Crystal; System; Theory; Remark; Strain derivative of the migration barrier for biaxial strain in the (001) plane (tensile positive) [meV/%]; Minimum strain derivative of the migration barrier over orientations, uniaxial stress along [100] (tensile strain positive) [meV/%]; max. dE_m/dε over orientations (uniaxial stress ∥ [100], tensile ε > 0) [meV/%]
4H-silicon carbide; diffusion of the B_Si-V_Si complex, path: the lowest for long-range travel within one plane, charge 0; HSE06; "a rival form or path lies close; the supercell may bias an open shell's anisotropy; not checked against measurements"; -288; -249; -45